First-principles data

| formula | system | theory | remark | result |
|---|---|---|---|---|
| gaseous ScH3⁻ | doublet, anion of: scandium trihydride | ωB97X-D3(BJ) | - | r(Sc-H) (center to ligand) 1.965 angstrom; angle H-Sc-H 120 ° |
| gaseous ScH⁺ | doublet, cation of: scandium monohydride | ωB97X-D3(BJ) | - | internuclear separation R(Sc–H) 1.779 angstrom |
| gaseous ScH(OMe)2⁻ | doublet, anion of: hydridodimethoxoscandium | ωB97X-D3(BJ) | - | r(Sc-H) (center to ligand) 1.914 angstrom; r(Sc-O) (center to ligand) 1.912 angstrom; hydrogen–scandium–oxygen angle 111 °; angle O-Sc-O 116 ° |
| gaseous ScHCl2 | name: dichlorohydridoscandium | ωB97X-D3(BJ) | - | internuclear separation R(Sc–H) 1.792 angstrom; r(Sc-Cl) (center to ligand) 2.278 angstrom; angle Cl-Sc-Cl 126 °; chlorine–scandium–hydrogen angle 117 ° |
| gaseous ScHEt2 | name: diethylhydridoscandium | ωB97X-D3(BJ) | - | r(Sc-H) (center to ligand) 1.861 angstrom; r(Sc-C) (center to ligand) 2.152 angstrom; angle C-Sc-C 121 °; carbon–scandium–hydrogen angle 119 ° |
| gaseous ScH | name: scandium monohydride | ωB97X-D3(BJ) | a ground state's spin is unsure | internuclear separation R(Sc–H) 1.787 angstrom |